compound & case & method & remark & result \\
\hline
H2 on clean C54-TiSi2(001) & non-dissociative adsorption, θ = 0.64 nm⁻² & r²SCAN+rVV10 & the thin slab distorts; the surface is metastable, as it has a lower form & net Bader charge on the adsorbate -0.09 e; work function change on adsorption -0.07 eV \\
SiO2 on (110)-oriented Si & Si dangling bond (backed by three Si, a centre of the Pb family) with added H near the interface, 0.9 Å on the silicon side of interface no. 2 & r²SCAN & one site in one model; a lower structure may be missing; the same calculation in HSE06 missed its lab check & passivation reaction energy (negative if exothermic) exchanging atoms with H2 molecules (Fermi level at mid-gap of Si) -0.99 eV \\